HSE06 on r2SCAN geometries gives an In atom (bonded to 6 O; 3.96 Å from the defect) at an O vacancy (charge +2; the missing O was bonded to 3 In; nearest metals In at 2.3 Å, In at 2.6 Å, In at 2.7 Å, Ga at 2.8 Å and Ga at 3.1 Å) in a-InGaZnO4 (cooling rate 3 K/ps) (remark: such values missed their lab check, which had only other elements; a learned potential made the glass) an indium-115 quadrupolar coupling C_Q of 302 MHz.